Ru (ruthenium) (Fm-3m), Ta_Ru at the ISF on the (111) plane by r²SCAN (VASP) (remark: this method missed its lab check) -> change in fault energy per 1% of sites, estimated for a dilute random solid solution 3.7 mJ/m²